First-principles data

Crystal & Case & Method & Remark & ΔEB(O 1s, initial state) with respect to the pristine-film O average [eV] & Change in the atom's initial-state O 1s binding energy on introducing the defect [eV] \\
\hline
low-density a-InGaZnO₄ model with ρ = 4.75 g·cm⁻³ & O atom (bonded to 1 Ga and 2 Zn; 3.81 Å from the defect) at interstitial H (charge -1; as a hydroxyl; nearest metals Zn at 2.5 Å, In at 2.6 Å, Zn at 2.6 Å, In at 3.0 Å and Zn at 3.0 Å) & DFT (r2SCAN) & not checked against measurements; a learned potential made the glass; it may ionize in a larger cell; metals trap two of the electrons, and in HSE06 such forms are almost never as stable as charge +1; without the cell's charged background, about 0.2 eV higher per unit of positive charge; with the core hole its sign may differ & 0.01 & 0.23 \\